First-principles data

rev-vdW-DF2 gives HCN on η2-CuAl(001) with mixed Al/Cu termination (cell axes ordered b < c < a) a change in zero-point energy upon adsorption of 0.05 eV, a net charge of the adsorbed species by Bader analysis of -1.27 e, an adsorption-induced work function change at a coverage of one adsorbate per 1.23 nm² of 0.26 eV and an ω_max of the adsorbate (harmonic) of 2809 cm-1. rev-vdW-DF2 gives CoF2 on the mixed cobalt/silicon-terminated CoSi2 (110) surface (remark: some starts fell apart, so it may be short-lived) a change in zero-point energy upon adsorption of 0.03 eV, a net charge of the adsorbed species by Bader analysis of -0.92 e, an adsorption-induced work function change at a coverage of one adsorbate per 1.21 nm² of 0.37 eV and an ω_max of the adsorbate (harmonic) of 526 cm-1.